Within r2SCAN, CaBeGe (space group P63/mmc) is found to have a frequency shift per unit pressure of the highest Gamma-point phonon of 10.83 cm⁻¹ per GPa, a mode Grüneisen parameter γ_i for the highest zone-centre optical mode of 1.45, a pressure slope dν/dP of the highest-wavenumber Raman band of 10.16 cm⁻¹ per GPa, a min. mode Gruneisen parameter at Γ (wavenumbers over 50 cm⁻¹) of 0.45, a bulk modulus under hydrostatic pressure of 62 GPa and a maximum phonon frequency ω_max at the Gamma point (no NAC) of 463 cm⁻¹.